Calculated properties

formula, space group, theory, remark, κ_el at room temperature from the Wiedemann–Franz relation [W/(m·K)], K/G, longitudinal sound velocity v_L [km s⁻¹], sound velocity v_T (shear mode) [km s⁻¹], average elastic wave velocity v_m [km s⁻¹], Debye temperature [K], minimum lattice thermal conductivity κ_min [W/(m·K)]
SrPtZn, P-6m2, r2SCAN meta-GGA, "metallic, and in good metals electrons carry most of the heat", 65, 2.68, 3.46, 1.73, 1.94, 201, 0.47